Simulation summary

| formula | system | theory | remark | ⁶⁹Ga isotropic hyperfine coupling [MHz] | axial hyperfine coupling constant b of ⁶⁹Ga (with A∥ = a + 2b) [MHz] |
|---|---|---|---|---|---|
| GaN | H interstitial defect, charge 0, spin 1/2, about C3v symmetry, nucleus: Ga with 4 N at 1.94 to 1.95 Å, 4.06 Å from the atom with the most spin, mean of 3 alike | PBEsol on HSE06 geometries | this charge is never the stable one; the isotropic part lacks core polarization | 102 | 7.05 |